DFT results

Q: What does DFT (r2SCAN) give for Sc3Ag4Ge2 (P-62m)?
A: The L* value is 78, the redness (a*) is -5, the CIELAB b* (+ yellow, − blue) is 1 and the CIE 1976 a,b chroma is 5.

Q: What does DFT (r2SCAN) give for NiPdSe2 (P-1)?
A: The mean atoms-in-molecules (AIM) basin volume for Ni is 12.1 Å³, the mean atoms-in-molecules (AIM) basin volume for Pd is 20.3 Å³ and the mean atoms-in-molecules (AIM) basin volume for Se is 25.4 Å³.

Q: What does DFT (r2SCAN) give for MgPtZn (Amm2)?
A: The C_abs/V of a small sphere in water (400–700 nm) is 21 μm²/μm³ and the C_abs/V of a small sphere in water (700–1350 nm) is 4.0 μm²/μm³.

Task: estimate the DFT (r2SCAN) result for Nb3Mn8Fe (P3m1).
Answer: net spin moment 0.00 μ_B/atom

Q: What does DFT (r2SCAN) give for MgMnPt6 (P4/mmm)?
A: The ΔH_f is -0.57 eV per atom.

Task: estimate the DFT (r2SCAN) result for nickel monophosphide (NiP) (Pbca).
Answer: 3d orbital population per Ni atom (occupied states) 8.8, occupied Ni 3d band center relative to the Fermi level -2.72 eV, 3p orbital population per P atom (occupied states) 3.6 and occupied P 3p band center relative to the Fermi level -4.81 eV

Q: What does hybrid DFT (HSE06) give for NaB3O3(OH)4 (C2/c)?
A: The calculated band gap is 7.39 eV.

Q: What does DFT (r2SCAN) give for YNiCu (P-6m2)?
A: The plasma energy is 4.67 eV, the square root of the mean-square Fermi velocity is 4.59 ×10⁵ m/s, the λ × ρ_0 is 11.2 ×10⁻¹⁶ Ω m², the ħω_p,min is 4.05 eV, the maximum plasma frequency is 4.95 eV and the resistivity–mean free path product along the best axis is 10.2 ×10⁻¹⁶ Ω m².

Q: What does DFT (r2SCAN) give for Li2CoCrS4 (C2/m)?
A: The calculated direct band gap is 1.20 eV.

Task: estimate the r²SCAN+rVV10 result for La4PtPTe2 (P2/m).
Answer: mean atoms-in-molecules (AIM) basin volume for La 23.3 Å³, mean atoms-in-molecules (AIM) basin volume for Pt 35.8 Å³, mean atoms-in-molecules (AIM) basin volume for P 33.1 Å³ and mean atoms-in-molecules (AIM) basin volume for Te 42.0 Å³

Task: estimate the DFT (r2SCAN) result for La4PdGa12 (Im-3m).
Answer: unscreened Drude plasma energy 3.74 eV, lowest bulk plasmon energy 13.47 eV, localised surface plasmon Q factor (−ε_1/ε_2) for 633 nm light 0.30, solar energy absorption of an opaque layer 32 %, luminous transmittance of a 10 nm thick film 15 % and interband ε_2 averaged over 800–2500 nm 53

Task: estimate the DFT (r2SCAN) result for YSc2Ga9 (P4/mmm) (remark: metallic, and in good metals electrons carry most of the heat).
Answer: Pugh ratio (K/G) 1.91, speed of sound (longitudinal) 4.60 km s⁻¹, transverse speed of sound 2.56 km s⁻¹, average sound velocity 2.85 km s⁻¹, θ_D 326 K and κ_L,min 0.80 W m⁻¹ K⁻¹

Task: estimate the DFT (r2SCAN) result for RbLaTe2O8 (C2/c).
Answer: ΔH_f -1.85 eV per atom

Task: estimate the r²SCAN+rVV10 result for C7H6AgF3N4O3S (P21).
Answer: 2p orbital population per N atom (occupied states) 3.4, N 2p-band center vs. VBM (occupied states) -5.76 eV, 1s orbital population per H atom (occupied states) 0.6, H 1s-band center vs. VBM (occupied states) -7.61 eV, 3p orbital population per S atom (occupied states) 1.4 and S 3p-band center vs. VBM (occupied states) -7.12 eV

Task: estimate the DFT (r2SCAN) result for Rh2AlSi (Cmcm).
Answer: average Bader charge of Rh -1.39 e, average Bader charge of Al 1.96 e and average Bader charge of Si 0.82 e

Q: What does DFT (r2SCAN) give for Sc4Ru2PdSn (R-3m)?
A: The R at λ = 450 nm is 41 %, the R at λ = 550 nm is 42 %, the R at λ = 633 nm is 40 % and the R at λ = 650 nm is 41 %.

Task: estimate the DFT (r2SCAN) result for Ag2Mo3O10 (C2/m).
Answer: minimum Mo–O interatomic distance 1.70 Å and minimum Ag–O interatomic distance 2.20 Å

Q: What does r²SCAN+rVV10 give for Ag3Bi3TiSe8 (R-3m)?
A: The ΔH_f is -0.49 eV per atom.

Task: estimate the DFT (r2SCAN) result for SrPdO3 (Pnma).
Answer: 4d orbital population per Pd atom (occupied states) 7.9, Pd 4d-band center vs. VBM (occupied states) -3.73 eV, 2p orbital population per O atom (occupied states) 5.0 and O 2p-band center vs. VBM (occupied states) -2.37 eV

Q: What does DFT (r2SCAN) give for ZrAu6Zn (C2/m)?
A: The ΔH_f is -0.31 eV per atom.

Q: What does r²SCAN+rVV10 give for TiSn(PO4)2 (P21/m)?
A: The bulk modulus of elasticity is 47.7 GPa.

Task: estimate the r²SCAN+SOC result for Ag2Cd(CO3)2 (R-3).
Answer: valence-band spin-splitting energy 0.00 meV, spin-splitting parameter α of the valence band 0.00 eV Å, conduction-electron spin splitting 0.00 meV and SOC-induced spin-splitting parameter α (conduction band) 0.00 eV Å

Q: What does DFT (r2SCAN) give for V6WFe5 (Immm)?
A: The density of states at the Fermi level is 0.75 per eV per atom.

Q: What does r²SCAN+rVV10 give for vanadium(IV) selenide (VSe2) (R3m)?
A: The ΔE_hull is 5 meV/atom, the E_coh per atom is 4.30 eV per atom and the theoretical density is 5.63 g/cm^3.